First-principles data

LuCu4In (space group F-43m, cubic) | BEEF-vdW | D(E) averaged from about 0.2 eV below to about 0.2 eV above E_F: 0.138 states/eV per atom | G_Hill: 52.56 GPa | E_VRH: 133.4 GPa | second-order elastic constant C11: 154.2 GPa | second-order elastic constant C12: 66.96 GPa | second-order elastic constant C44: 59.52 GPa
ScMnNiPt (space group F-43m, cubic) | hybrid DFT (HSE06) (remark: without LO-TO splitting) | highest phonon wavenumber at q = 0 (without LO–TO splitting): 255 1/cm
ZrRh2Ag (space group P4/mmm) | HSE12s | lowest zone-centre optic mode frequency (negative when imaginary): 113.0 1/cm
YZrC2 (space group P4/mmm, tetragonal) | vdW-DF-cx | formation energy from the elements: -0.6 eV/atom